According to r²SCAN+rVV10, InCl3/Si(111):H, with each top-layer Si bonded to a single H (0.87 intact molecules per nm²) has a length of the shortest adsorbate-to-surface In-H bond of 2.04 Å and a largest In-Cl bond length change, adsorbed minus free molecule of 0.023 Å.
According to r²SCAN+rVV10, InMe3 adsorbed on Si0.5Ge0.5(100)-(2×1), with one H on each dimer atom (0.82 intact molecules per nm²) (remark: one random arrangement of the alloy; at best metastable, as a reacted form is lower in r2SCAN+rVV10) has a length of the shortest adsorbate-to-surface In-H bond of 2.22 Å.